Computed values

crystal	system	theory	remark	layer 5 contribution to the CBM (layers counted from the bottom) [%]	layer 6 contribution to the CBM (layers counted from the bottom) [%]
6-layer WSe2 (stacking AbA, CaC, AbA, BcB, CaC, AbA)	stacking order: bottom → top, anions: uppercase	HSE06 on r2SCAN+rVV10 geometries	not checked against measurements	4	1
AbA/BcB/CaC/AbA/CaC/BcB-stacked 6-layer MoS2	stacking order: bottom → top, anions: uppercase	HSE06 on r2SCAN+rVV10 geometries	not checked against measurements	0.00	0.00